crystal & symmetry & theory & result \\
\hline
InLaP₂Pd₅ & P4/mmm & r²SCAN & interband imaginary permittivity ε″ at 0.5 eV 70; interband imaginary permittivity ε″ at 0.75 eV 33; interband imaginary permittivity ε″ at 1 eV 31; interband imaginary permittivity ε″ at 1.25 eV 27; interband imaginary permittivity ε″ at 1.5 eV 23; interband imaginary permittivity ε″ at 2 eV 18 \\
Nb4W5Mo & P4/mmm & r²SCAN & interband imaginary permittivity ε″ at 0.5 eV 47; interband imaginary permittivity ε″ at 0.75 eV 30; interband imaginary permittivity ε″ at 1 eV 27; interband imaginary permittivity ε″ at 1.25 eV 30; interband imaginary permittivity ε″ at 1.5 eV 29; interband imaginary permittivity ε″ at 2 eV 22 \\
La2PdPt6B & R-3m & r²SCAN & interband imaginary permittivity ε″ at 3 eV 12; interband imaginary permittivity ε″ at 5 eV 7.7 \\
Cu₂Sc₃Zn₇ & R3̄m & r²SCAN & interband imaginary permittivity ε″ at 0.5 eV 87; interband imaginary permittivity ε″ at 0.75 eV 50; interband imaginary permittivity ε″ at 1 eV 28; interband imaginary permittivity ε″ at 1.25 eV 19; interband imaginary permittivity ε″ at 1.5 eV 14; interband imaginary permittivity ε″ at 2 eV 8.1 \\
Cu₂Ni & Cmcm & r²SCAN & interband imaginary permittivity ε″ at 0.5 eV 63; interband imaginary permittivity ε″ at 0.75 eV 49; interband imaginary permittivity ε″ at 1 eV 43; interband imaginary permittivity ε″ at 1.25 eV 36; interband imaginary permittivity ε″ at 1.5 eV 27; interband imaginary permittivity ε″ at 2 eV 20 \\
Ag₂Au₂Zn & C2/c & r²SCAN & interband imaginary permittivity ε″ at 3 eV 3.6; interband imaginary permittivity ε″ at 5 eV 4.3 \\
Ge₂Nb₃Ru₃Si & P31m & r²SCAN & interband imaginary permittivity ε″ at 0.5 eV 71; interband imaginary permittivity ε″ at 0.75 eV 50; interband imaginary permittivity ε″ at 1 eV 35; interband imaginary permittivity ε″ at 1.25 eV 31; interband imaginary permittivity ε″ at 1.5 eV 27; interband imaginary permittivity ε″ at 2 eV 30 \\
Na2PdAuIn4 & Amm2 & r²SCAN & interband imaginary permittivity ε″ at 3 eV 8.9; interband imaginary permittivity ε″ at 5 eV 3.4 \\
indium metal (In) & Fddd & r²SCAN & interband imaginary permittivity ε″ at 3 eV 4.5; interband imaginary permittivity ε″ at 5 eV 0.90 \\
GeSc₅Te₅ & C2/m & r²SCAN+rVV10 & interband imaginary permittivity ε″ at 3 eV 10; interband imaginary permittivity ε″ at 5 eV 7.3 \\
Ga₄MgSr₂Zn₃ & P4̄m2 & r²SCAN & interband imaginary permittivity ε″ at 0.5 eV 42; interband imaginary permittivity ε″ at 0.75 eV 28; interband imaginary permittivity ε″ at 1 eV 18; interband imaginary permittivity ε″ at 1.25 eV 18; interband imaginary permittivity ε″ at 1.5 eV 20; interband imaginary permittivity ε″ at 2 eV 12 \\
BaInRh & C2/m & r²SCAN & interband imaginary permittivity ε″ at 3 eV 9.0; interband imaginary permittivity ε″ at 5 eV 4.0 \\
Co₄Rh₅ & I4/mmm & r²SCAN & interband imaginary permittivity ε″ at 0.5 eV 169; interband imaginary permittivity ε″ at 0.75 eV 89; interband imaginary permittivity ε″ at 1 eV 60; interband imaginary permittivity ε″ at 1.25 eV 46; interband imaginary permittivity ε″ at 1.5 eV 41; interband imaginary permittivity ε″ at 2 eV 26 \\
Au₅GeLa₆ & Immm & r²SCAN & interband imaginary permittivity ε″ at 3 eV 6.8; interband imaginary permittivity ε″ at 5 eV 8.4 \\
Ag₃Bi₂Pd₄ & P3̄m1 & r²SCAN & interband imaginary permittivity ε″ at 3 eV 12; interband imaginary permittivity ε″ at 5 eV 6.2 \\
BaLaCu2Ge2 & P-3m1 & r²SCAN & interband imaginary permittivity ε″ at 3 eV 9.0; interband imaginary permittivity ε″ at 5 eV 7.5 \\
Mg2IrAu & P4/mmm & r²SCAN & interband imaginary permittivity ε″ at 3 eV 14; interband imaginary permittivity ε″ at 5 eV 4.0 \\
Cu₂La₃Mg & P4/mmm & r²SCAN & interband imaginary permittivity ε″ at 3 eV 8.0; interband imaginary permittivity ε″ at 5 eV 6.3 \\
AlSn₂Sr & P2₁/m & r²SCAN & interband imaginary permittivity ε″ at 0.5 eV 18; interband imaginary permittivity ε″ at 0.75 eV 12; interband imaginary permittivity ε″ at 1 eV 13; interband imaginary permittivity ε″ at 1.25 eV 13; interband imaginary permittivity ε″ at 1.5 eV 13; interband imaginary permittivity ε″ at 2 eV 19 \\
Cu₃GePt₄ & I4/mmm & r²SCAN & interband imaginary permittivity ε″ at 3 eV 13; interband imaginary permittivity ε″ at 5 eV 6.4 \\
CuNiPdSn & I4̄m2 & r²SCAN & interband imaginary permittivity ε″ at 3 eV 10; interband imaginary permittivity ε″ at 5 eV 7.5 \\
Au₂Pd₈Te & Immm & r²SCAN & interband imaginary permittivity ε″ at 3 eV 11; interband imaginary permittivity ε″ at 5 eV 4.8 \\
Mo₂TaV & Pmma & r²SCAN & interband imaginary permittivity ε″ at 3 eV 21; interband imaginary permittivity ε″ at 5 eV 17 \\
Mg₁₄SiY & Amm2 & r²SCAN & interband imaginary permittivity ε″ at 3 eV 5.7; interband imaginary permittivity ε″ at 5 eV 1.5 \\